Simulation summary

crystal, case, functional, remark, result
freestanding (1̄11)-oriented monoclinic ZrO₂ (P21/c) thin film with a thickness of 6 cation layers, "Mg-doped in the first subsurface cation layer, 1 Mg on Zr sites and 1 oxygen vacancy per 44 Å², unpassivated", r²SCAN+rVV10, not checked against measurements; includes a move of the O vacancy to the surface, "average bond-vector change from doping in cation layer 1, counting from the doped side 0.81 Å; average bond-vector change from doping in cation layer 2, counting from the doped side 0.34 Å; average bond-vector change from doping in cation layer 3, counting from the doped side 0.15 Å; average bond-vector change from doping in cation layer 4, counting from the doped side 0.08 Å; average bond-vector change from doping in cation layer 5, counting from the doped side 0.04 Å; average bond-vector change from doping in cation layer 6, counting from the doped side 0.03 Å"
hydroxylated α-cristobalite SiO₂(101) with 4.9 single silanols per nm², "reaction O-SiH2(NEt2)* + OH → O-SiH(NEt2)(OH)* + H (ligand's substitution by a radical; following O-H* + SiH2(NEt2)2 → O-SiH2(NEt2)* + HNEt2; the grafted Si is bonded to one O of the surface), periodic surface cell, 1.63 nm²", rev-vdW-DF2//r²SCAN+rVV10, not checked against measurements; includes a rearrangement after desorption, energy of desorption of the gaseous product -0.06 eV
bare W(110) slab, "surface W atom (bonded to H and 10 W, and to B of the adsorbate; level with the adsorbate-free surface's top heavy atom; one of 3 alike) beside the adsorbed product of the step BH3 → BH2* + H*, 0.88 nm⁻² coverage", r²SCAN ΔSCF on r²SCAN+rVV10 geometries, "its lab check passed, but had no case like this; the product may have lower forms", "W 4f7/2 binding energy (referenced to the Fermi level, calibrated to one measured line) 31.30 eV; W 4f7/2 core-level shift with respect to the substrate line -0.09 eV; initial-state contribution to the W 4f7/2 core-level shift relative to the substrate peak 0.00 eV; relaxation contribution to the W 4f7/2 chemical shift with respect to the substrate peak -0.09 eV"
scission of surface-bound CHC into surface-bound CH and a carbon adatom on the Al termination of NiAl(100), -, rev-vdW-DF2, not checked against measurements, reaction energy with each species adsorbed separately -0.74 eV